Calculated properties

Calculations on Mg2Be2TiN4 (R-3m) with DFT-HSE06 yield a computed least direct gap of 2.70 eV.

With Boltzmann equation in the hybrid HSE06, we obtain for CaHf3Pt3CuSn3Sb (R3m, No. 160) (temperature: 300) a mean lattice thermal conductivity at 300 K by the Boltzmann equation in HSE06 of 6.30 W/(m K), a lattice thermal conductivity in HSE06 at 300 K in the worst direction of 2.75 W/(m K), a ratio of the lattice thermal conductivity in HSE06 at 300 K in the best direction to that in the worst of 2.9, a mean width of the phonons, as a share of their frequency, in HSE06 at 300 K of 0.5 % and a share of the lattice thermal conductivity that is tunnelling between modes at 300 K by the Boltzmann equation in HSE06 of 1.22 %.